Computed values

At the HSE06 level, NpO(AsO4) (space group C2/c, monoclinic) shows a calculated least direct gap of 3.30 eV. At the r2SCAN level, NaPuO4 (space group P2_1/c, monoclinic) shows an electron density of states mass of 5.2 m_e, an effective density of conduction states at 300 K of 3e+20 per cm³, a distance to the next conduction band of its spin of 0.05 eV, a hole mass of 9.8 m_e, a hole density of states mass of 12 m_e and an effective density of valence states at 300 K of 1.1e+21 per cm³. At the r2SCAN level, PuAgCd (space group P-6m2) shows a wavelength (dip in reflectance) of 520 nm and a reflectance (dip in reflectance) of 54 %. At the r2SCAN level, Mo2Cr3B2 (space group C2/m, monoclinic) shows a plasma frequency of 3.02 eV, a rms Fermi velocity of 2.86 ×10⁵ m/s, a resistivity times mean free path of 16.0 ×10⁻¹⁶ Ω m², a lowest plasma frequency of 2.93 eV, a highest plasma frequency of 3.16 eV and a resistivity times mean free path along best axis of 15.4 ×10⁻¹⁶ Ω m². At the r2SCAN with spin–orbit coupling level, C19H13NO (space group P-1, triclinic) shows a r2SCAN gap with the coupling of 2.45 eV. At the r2SCAN level, FeRh4Zn2Si (space group P4/mmm, tetragonal) shows a states at the Fermi level of 0.16 per eV per atom. According to r2SCAN+rVV10, Sn3Te2Se (space group P-3m1) has a reflectance (450 nm) of 70 %, a reflectance (550 nm) of 72 %, a reflectance (633 nm) of 70 % and a reflectance (650 nm) of 70 %. According to r2SCAN, WRh2Pt6 (space group P4_2/mnm, tetragonal) has a volume of 14.9 Å³ per atom. According to r2SCAN+U, LiCoP2O7 (space group P1, triclinic) has an electron mass (at 9° from b) of 8.2 m_e and an electron mass (at 4° from c) of 11 m_e. According to r2SCAN, ordered ScIn0.5Al2.5 (space group Amm2, orthorhombic) has a formation energy of -0.37 eV per atom. At the r2SCAN level, CaScNi2Ga (space group Imm2, orthorhombic) shows an electrons per atom (filled shells, Ga 4p) of 2.9 and a band centre from the Fermi level (filled shells, Ga 4p) of -2.63 eV. At the HSE06 level, Nb2CTeSe (space group P3m1, trigonal) shows a calculated band gap of 0.00 eV. At the r2SCAN level, the 121Sb Mössbauer spectrum of Ca2Pd3CuSb4 (space group P-4m2) shows a mean isomer shift against InSb of 0.31 mm/s. According to r2SCAN+rVV10, (NH4)4(HTeOF3)(HTeSO5F3)(SO4) (space group P1) has a mean Bader basin volume (N) of 15.4 Å³, a mean Bader basin volume (H) of 2.5 Å³, a mean Bader basin volume (Te) of 15.6 Å³, a mean Bader basin volume (S) of 3.5 Å³, a mean Bader basin volume (O) of 16.1 Å³ and a mean Bader basin volume (F) of 16.4 Å³. According to r2SCAN+U, PdCrTaO6 (space group P42nm) has an elastic constant (C11) of 285 GPa, an elastic constant (C12) of 220 GPa, an elastic constant (C13) of 167 GPa, an elastic constant (C33) of 445 GPa, an elastic constant (C44) of 113 GPa and an elastic constant (C66) of 226 GPa. At the r2SCAN shifted to the HSE06 gap level, KYMo2O8 (space group Pbcn, orthorhombic) shows a refractive index at long wavelengths of 1.94, an electronic permittivity of 3.77, a refractive index at 589 nm of 1.99, a birefringence at long wavelengths of 0.018, a birefringence at 589 nm of 0.016 and a Abbe number of 30.